First-principles data

[r2SCAN] B₂Ba₂O₅ [P2₁/c]: bulk modulus B_0 = 66 GPa
[r2SCAN+U+rVV10] α-Cu3V2O8 [P-1]: crystallographic density D_x = 4.59 g/cc, energy above the convex hull of competing phases = 11 meV/atom [measured: density 4.5 g/cm³ (mcbirneyite, calculated from X-ray cell)]
[r2SCAN] CeN₂Pm [Fd3̄m], O at infinite dilution: heat of solution of oxygen on the nitrogen sublattice = -6.53 eV, enthalpy of solution of O substituting for N at the solubility limit = 0.02 eV, relaxation volume of O on the N site = -0.1 Å^3
[r2SCAN+rVV10] Cs2MgSiTe4 [I-42m]: enthalpy of formation = -0.9 eV atom⁻¹
[r2SCAN] Li₂WO₄·H₂O [Cc]: bulk modulus B_0 = 36 GPa
[r2SCAN] GaTaZn₂ [P4/mmm], (112) surface: E_surf = 1.8 J/m²
[r2SCAN] Zr5O2 [C2/c], (100) surface: E_surf = 1.9 J/m²
[r2SCAN] Ho₂O₁₁Te₄ [C2/c]: bulk modulus B_0 = 64 GPa
[r2SCAN] LuN₃O₂P₂ [P2₁/c]: atomic volume = 12 Å^3/atom
[r2SCAN] NZn₂Zr₄ [Fd3̄m]: calculated energy band gap = 0.0 eV
[r2SCAN] Be₈CaN₆ [R3̄]: total magnetic moment per atom = 0.0 Bohr magnetons per atom
[r2SCAN] BiLa₆Ni₂ [Immm], (100) surface, no spin: E_surf = 0.7 J/m²
[r2SCAN] Ni8Ru [I4/mmm]: crystallographic density D_x = 9.58 g/cc, energy above the convex hull of competing phases = 35 meV/atom, cohesive energy (E_coh) = 4.80 eV atom⁻¹, D(E_F) = 0.78 per eV per atom
[r2SCAN] N₁₀O₆Re₄Si₅Zn₃ [Cm], no spin: shear modulus μ = 127 GPa, Young's modulus = 322 GPa
[r2SCAN+rVV10] Li2MgSn6B16N16Se14 [P3]: total magnetic moment per atom = 0.0 Bohr magnetons per atom
[r2SCAN+rVV10] ordered Sr₀.₅Ca₀.₅S [R3̄m]: shear modulus μ = 39 GPa, Young's modulus = 96 GPa
[r2SCAN+U] O₆Ti₅ [Cc]: atomic volume = 11 Å^3/atom
[HSE06] Mo₃O₁₂Sc₂ [R3̄c]: calculated energy band gap = 5.1 eV
[r2SCAN] Ta3Ru8Al6Si [Cmmm]: enthalpy of formation = -0.7 eV atom⁻¹
[r2SCAN] YCu4P2 [R-3m]: atomic volume = 14 Å^3/atom
[HSE06] Bi4Ge4O10(BO4)(AsO4) [P-1]: calculated minimum direct band gap = 3.14 eV, calculated electronic band gap E_g with SOC included = 2.95 eV, crystallographic density D_x = 6.05 g/cc, energy above the convex hull of competing phases = 57 meV/atom
[DD-r2SCANH with spin-orbit coupling] BeN₂W [P6₃mc]: bandgap difference (lowest direct − fundamental, DD-r2SCANH) = 0.11 eV
[r2SCAN+rVV10] MgPt₃ [I4/mmm]: total magnetic moment per atom = 0.0 Bohr magnetons per atom
[r2SCAN] PdSi₁₅Ta₄₈ [P1]: shear modulus μ = 91 GPa, Young's modulus = 239 GPa